HSE06 run on Co2B (dicobalt boride) (I4/mcm), +0.5% strain applied along the [110] axis finished: calculated band gap = 0.00 eV [experiment: unstrained Co2B (I4/mcm): band gap = 0 eV (a metal, no gap)]